First-principles data

formula & space group & method & result \\
\hline
monoclinic Tl2Cu2Zr3S8 & C2/m & r2SCAN + spin-orbit coupling & valence-band spin-splitting energy 0.00 meV; linear-in-k valence-band spin-splitting parameter 0.00 eV Å; spin splitting of the conduction band 0.00 meV; conduction band spin splitting parameter α_c 0.00 eV Å \\
tetragonal B5H9 & I4mm & r2SCAN + spin-orbit coupling & valence-band spin-splitting energy 0.00 meV; spin splitting of the conduction band 0.00 meV \\
Sn4TeS3 & Pmn21 & r2SCAN + spin-orbit coupling & valence-band spin-splitting energy 150 meV; spin splitting of the conduction band 11 meV \\
FrTlCl3 & R-3 & r2SCAN + spin-orbit coupling & valence-band spin-splitting energy 0.00 meV; linear-in-k valence-band spin-splitting parameter 0.00 eV Å; spin splitting of the conduction band 0.00 meV; conduction band spin splitting parameter α_c 0.00 eV Å \\
monoclinic La4PtN2Te2 & C2/m & r2SCAN + spin-orbit coupling & valence-band spin-splitting energy 0.00 meV; linear-in-k valence-band spin-splitting parameter 0.00 eV Å; spin splitting of the conduction band 0.00 meV; conduction band spin splitting parameter α_c 0.00 eV Å \\
cubic BaCuP & P213 & r2SCAN + spin-orbit coupling & valence-band spin-splitting energy 7 meV; spin splitting of the conduction band 22 meV \\
CaI2·6H2O & P321 & r2SCAN + spin-orbit coupling & valence-band spin-splitting energy 4 meV; spin splitting of the conduction band 0.00 meV \\
Ba3SrTi4O12 & I4mm & r2SCAN + spin-orbit coupling & valence-band spin-splitting energy 0.00 meV; spin splitting of the conduction band 0.00 meV \\
ZnCrO4 & C2/m & r2SCAN + spin-orbit coupling & valence-band spin-splitting energy 0.00 meV; linear-in-k valence-band spin-splitting parameter 0.00 eV Å; spin splitting of the conduction band 0.00 meV; conduction band spin splitting parameter α_c 0.00 eV Å \\
tetragonal Cd2OS & I-42d & r2SCAN + spin-orbit coupling & valence-band spin-splitting energy 0.00 meV; spin splitting of the conduction band 0.00 meV \\
hexagonal Na2CO3 & - & r2SCAN + spin-orbit coupling & valence-band spin-splitting energy 0.00 meV; linear-in-k valence-band spin-splitting parameter 0.00 eV Å; spin splitting of the conduction band 0.00 meV; conduction band spin splitting parameter α_c 0.00 eV Å \\
monoclinic Ag4HgSi2S7 & Cc & r2SCAN + spin-orbit coupling & valence-band spin-splitting energy 4 meV; spin splitting of the conduction band 0.00 meV \\